First-principles data

With r2SCAN+rVV10, we obtain for Sn on a lattice site in hexagonal close-packed Ni (1/36 substitution) (remark: doubtful: it includes the strain energy of another functional's geometry) a substitution energy E_sub of 0.06 eV.
Calculations on F-site Br (site 6 of 6) in ZnAs₂F₁₂ (P1̄) (1/36 substitution) with mBEEF (remark: doubtful: it includes the strain energy of another functional's geometry) yield a substitution energy E_sub of 2.81 eV.
Calculations on Al-site Si in TaW₆Al (P4/mmm) (1/4 substitution) with r2SCAN+D3(BJ)-ATM yield a substitution energy E_sub of 0.07 eV.
With r2SCAN+D3(BJ)-ATM, we obtain for Cu-site B in T′-La₂CuO₄ (I4/mmm) (1/5 substitution) a substitution energy E_sub of -3.86 eV.
Calculations on Cu-site Mn in Cu₂ZnSnSe₄ (I4̄2m) (1/8 substitution) with PBEsol yield a substitution energy E_sub of 0.33 eV.
Calculations on Mg-site Na in Mg₂RuH₄ (Cmcm) (1/16 substitution) with PBEsol yield a substitution energy E_sub of 1.58 eV.
Calculations on Mg-site Sn (next to 3 Ag, 4 Au, 6 Mg and 1 Rh) in Mg₄RhAu₂Ag (R3̄m) (1/16 substitution) with PBEsol (remark: doubtful) yield a substitution energy E_sub of 0.46 eV.
With r2SCAN, we obtain for Sr-site K (site 2 of 2) in Sr₃Fe₂CoO₉ (P3̄m1) (1/9 substitution) a substitution energy E_sub of 4.37 eV.